{"compound": "cubic KH (110) surface", "space_group": "Fm-3m, No. 225", "system": "11.9 Å film", "method": "vdW-DF-C09", "ionization potential [eV]": 3.10}
{"compound": "monoclinic GaAlAsSb (010) surface", "space_group": "Cm, No. 8", "system": "4.2 Å film", "method": "PBE", "ionization potential [eV]": 5.34}
{"compound": "chalcopyrite MgGeP2 (110) surface", "system": "8.2 Å film", "method": "rev-vdW-DF2", "ionization potential [eV]": 5.52}
{"compound": "trigonal Al3PAs2 (11-20) surface", "space_group": "P3m1, No. 156", "system": "8.0 Å film", "method": "r2SCAN", "ionization potential [eV]": 5.76}
{"compound": "trigonal SnPb2SeTe2 (10-10) surface", "space_group": "P-3m1, No. 164", "system": "15.4 Å film", "method": "HSE06", "ionization potential [eV]": 4.58}
{"compound": "orthorhombic Al3P2As (100) surface", "space_group": "Imm2, No. 44", "system": "3.9 Å film", "method": "LDA", "ionization potential [eV]": 6.06}
{"compound": "rhombohedral InScZnO4 (11-20) surface", "space_group": "R3m, No. 160", "system": "8.5 Å film", "method": "PBEsol", "ionization potential [eV]": 5.40}
{"compound": "cubic Mg3P2 (111) surface", "space_group": "Pn-3m, No. 224", "system": "6.9 Å film", "method": "r2SCAN", "ionization potential [eV]": 4.24}
{"compound": "MoSTe", "system": "sheet", "method": "PBE0@PBE", "remark": "doubtful", "ionization potential [eV]": 6.41}
{"compound": "ordered Al0.5Ga0.5Cl3", "system": "2D slab", "method": "PBE+D3", "ionization potential [eV]": 7.89}
{"compound": "orthorhombic ordered Hf0.5Zr0.5O2 (100) surface", "space_group": "Pmmn, No. 59", "system": "3.6 Å film", "method": "HSE06@PBE", "ionization potential [eV]": 7.41}
{"compound": "rock-salt RbBr", "space_group": "Fm-3m", "system": "(110) surface, 4.8 Å film", "method": "PBEsol", "ionization potential [eV]": 5.72}
{"compound": "monoclinic MgSiO3 (001) surface", "space_group": "C2/m, No. 12", "system": "11.1 Å film", "method": "PBE+D3(BJ)", "ionization potential [eV]": 6.07}
{"compound": "monoclinic SnSSe", "space_group": "C2/m, No. 12", "system": "2D slab, 2 layers", "method": "PBE+D3(BJ)", "ionization potential [eV]": 6.08}
{"compound": "ordered In0.75Ga0.25Te", "system": "2D slab", "method": "r2SCAN", "remark": "doubtful", "ionization potential [eV]": 5.64}
{"compound": "rhombohedral CdZnSeTe (11-20) surface", "space_group": "R3m, No. 160", "system": "4.3 Å film", "method": "HSE06@PBE", "ionization potential [eV]": 6.11}
{"compound": "LiBaGaP2", "space_group": "I-4m2", "system": "(100) surface, 4.0 Å film", "method": "PBEsol", "ionization potential [eV]": 3.57}
{"compound": "rhombohedral SrSbSe3", "space_group": "R-3, No. 148", "system": "2D slab, 2 layers", "method": "rev-vdW-DF2", "ionization potential [eV]": 6.10}
{"compound": "GeSiO4", "space_group": "Cmmm", "system": "(100) surface, 9.2 Å film", "method": "rSCAN", "ionization potential [eV]": 8.26}
{"compound": "monoclinic ordered MgS0.6Se0.4 (010) surface", "space_group": "Cm, No. 8", "system": "8.2 Å film", "method": "PBEsol", "ionization potential [eV]": 6.31}
{"compound": "rhombohedral ordered In0.5Al0.5N (11-20) surface", "space_group": "R3m, No. 160", "system": "8.3 Å film", "method": "r2SCAN", "ionization potential [eV]": 5.23}
{"compound": "hexagonal Y2SSe2 (11-20) surface", "space_group": "P-6m2, No. 187", "system": "4.4 Å film", "method": "PBE", "ionization potential [eV]": 4.92}
{"compound": "rhombohedral ordered Sn0.25Ge0.75 (11-20) surface", "space_group": "R3m, No. 160", "system": "4.2 Å film, hydrogen-capped", "method": "PBE+D3(BJ)", "ionization potential [eV]": 4.80}
{"compound": "orthorhombic Sc2AlN3 (001) surface", "space_group": "Immm, No. 71", "system": "18.3 Å film", "method": "WC", "ionization potential [eV]": 3.32}